Simulation summary

According to r2SCAN+rVV10, the reaction B2H6(g) → BH3* + BH3(g) (dissociative adsorption; one BH3 stays on the Ge atom) at the two atoms of one dimer (bare Ge and bare P) on otherwise H-covered Ge(001) with a (2×1) reconstruction (in-plane supercell area 2.56 nm²) has a B–Ge distance for the bond formed in the reaction, in the product of 2.21 angstrom.